r2SCAN predicts that Al2 Au1 Co1 Ir2 Ti2 [P-4m2] has an average Bader volume of Ti of 9.1 Å³, an average Bader volume of Co of 14.6 Å³, an average Bader volume of Ir of 25.1 Å³, an average Bader volume of Au of 20.9 Å³ and an average Bader volume of Al of 5.9 Å³.
r2SCAN gives Au1 Cu4 Pd7 [P-3m1] an average Bader volume of Pd of 15.4 Å³, an average Bader volume of Cu of 11.3 Å³ and an average Bader volume of Au of 17.0 Å³.
r2SCAN predicts that B4 La1 Ru4 [P42/n] has an average Bader volume of La of 19.6 Å³, an average Bader volume of Ru of 15.1 Å³ and an average Bader volume of B of 8.5 Å³.
r2SCAN+rVV10 predicts that CuTaNbS4 [P3m1] has an average Bader volume of Cu of 12.7 Å³, an average Bader volume of Ta of 12.9 Å³, an average Bader volume of Nb of 13.1 Å³ and an average Bader volume of S of 21.2 Å³.
r2SCAN predicts that chalcopyrite CuAlSe2 [I-42d] has an average Bader volume of Cu of 15.3 Å³, an average Bader volume of Al of 6.4 Å³ and an average Bader volume of Se of 32.4 Å³.
r2SCAN+U predicts that Cr2 O8 Tc1 U1 [Cmmm] has an average Bader volume of Cr of 7.7 Å³, an average Bader volume of U of 14.1 Å³, an average Bader volume of Tc of 10.4 Å³ and an average Bader volume of O of 11.8 Å³.
r2SCAN+U predicts that Cu2 O7 P1 V1 [Cm] has an average Bader volume of Cu of 10.5 Å³, an average Bader volume of V of 7.2 Å³, an average Bader volume of P of 2.8 Å³ and an average Bader volume of O of 14.3 Å³.
r2SCAN predicts that LaY3Al8 [P3m1] has an average Bader volume of La of 23.2 Å³, an average Bader volume of Y of 17.2 Å³ and an average Bader volume of Al of 21.8 Å³.
r2SCAN gives Hf1 Mg5 Pd6 [Immm] an average Bader volume of Mg of 5.6 Å³, an average Bader volume of Hf of 13.4 Å³ and an average Bader volume of Pd of 25.6 Å³.
r2SCAN predicts that Sr2Pt3Ge [R-3m] has an average Bader volume of Sr of 16.7 Å³, an average Bader volume of Pt of 23.0 Å³ and an average Bader volume of Ge of 17.6 Å³.
r2SCAN gives Mn3 Mo1 Ni12 [P4/mmm] an average Bader volume of Mo of 12.7 Å³, an average Bader volume of Mn of 10.1 Å³ and an average Bader volume of Ni of 11.5 Å³.
r2SCAN predicts that Pd1 Rh2 V2 [P4/mbm] has an average Bader volume of V of 9.6 Å³, an average Bader volume of Rh of 17.0 Å³ and an average Bader volume of Pd of 17.7 Å³.
r2SCAN predicts that Cr3Mn5 [Cmmm] has an average Bader volume of Cr of 14.0 Å³ and an average Bader volume of Mn of 14.6 Å³.
r2SCAN predicts that Cu1 Hf1 Sc1 Zr1 [P4mm] has an average Bader volume of Sc of 13.9 Å³, an average Bader volume of Hf of 19.1 Å³, an average Bader volume of Zr of 25.6 Å³ and an average Bader volume of Cu of 21.6 Å³.
r2SCAN+U gives Na3VSi4O11·H2O [P-1] an average Bader volume of Na of 8.9 Å³, an average Bader volume of V of 8.0 Å³, an average Bader volume of H of 2.0 Å³, an average Bader volume of Si of 2.8 Å³ and an average Bader volume of O of 17.1 Å³.
r2SCAN predicts that LaMo2Ge2C [P4/mmm] has an average Bader volume of La of 20.8 Å³, an average Bader volume of Mo of 15.2 Å³, an average Bader volume of Ge of 19.7 Å³ and an average Bader volume of C of 11.5 Å³.